Simulation summary

- ordered Sn0.5Ge0.0625Si0.4375 [P-4]: PET-OMat-S (machine-learned potential) bulk modulus 52 GPa
- MnB2SiO6 [R-3]: PET-OMat-S (machine-learned potential) bulk modulus 158 GPa
- Pb2MoWO8 [I-4]: PET-MAD-S 1.6 (machine-learned potential) bulk modulus 72 GPa
- Rb5LiSbAs [R3m]: PET-OMat-S (machine-learned potential) bulk modulus 12 GPa
- KIrSe2 [P-3m1], in the KIrS2 lattice: GAM bulk modulus 105 GPa
- Mg4Pt3Hg [P4/mmm]: PET-OMat-S (machine-learned potential) bulk modulus 100 GPa
- ordered AlSe0.5S0.5 [P21/m], in the Ga2SeS lattice: rev-vdW-DF2 bulk modulus 35 GPa
- CaMnSb2 [P4/nmm]: PBEsol bulk modulus 47 GPa
- SrFeSn2Ge [I4mm]: PET-OMat-S (machine-learned potential) bulk modulus 58 GPa
- TiPtGe [P21/m], in the VPtGe lattice: r2SCAN bulk modulus 226 GPa
- Y2PtZnO6 [R-3]: MACE-MPA-0 (machine-learned potential) bulk modulus 113 GPa
- Hf4Pt3Ag [Pm]: SevenNet-0 (machine-learned potential) bulk modulus 129 GPa
- MoRhNi2 [P4/mmm]: PET-OMat-S (machine-learned potential) bulk modulus 233 GPa
- InAl3N3As [Cm], in the InAl3N3P lattice: PET-OMat-S (machine-learned potential) bulk modulus 103 GPa
- ZrRh4Au4 [I4/mmm]: PET-OMat-S (machine-learned potential) bulk modulus 183 GPa
- Ni2PdCuIn8 [P422]: PBEsol bulk modulus 90 GPa
- Co4Cu3Al [Cm]: EAM (force field) bulk modulus 110 GPa
- FeCoIn [I4mm]: MACE-MPA-0 (machine-learned potential) bulk modulus 118 GPa
- Ba4Si2N4Br2ICl [P1]: MACE-MPA-0 (machine-learned potential) bulk modulus 33 GPa
- B2 CaHg: HSE12s+SOC bulk modulus 37 GPa
- LuSb2O4Cl [P4/mmm]: PBEsol bulk modulus 88 GPa
- Mo2Cr3C2 [C2/m]: SevenNet-l3i5 (machine-learned potential) bulk modulus 297 GPa
- CdHgZn3Te5 [R3m]: Stillinger-Weber (force field) bulk modulus 49 GPa
- Ti4Co3IrSb4 [P-43m]: PET-OMat-S (machine-learned potential) bulk modulus 133 GPa